Simulation summary

- a-InGaZnO4 (cooling rate 270 K/ps), Ga atom (bonded to 4 O; 3.41 Å from the defect) at an O vacancy (charge 0; the missing O was bonded to 1 In, 1 Ga and 2 Zn; nearest metals Ga at 1.5 Å, Zn at 1.8 Å, In at 2.3 Å, Zn at 2.6 Å and Ga at 3.4 Å): r²SCAN (remark: such values missed their lab check; a learned potential made the glass; the structure isn't a minimum in HSE06; includes a lasting rearrangement of the glass) quadrupole coupling C_Q of ⁷¹Ga 20.7 MHz, field-gradient asymmetry η 0.34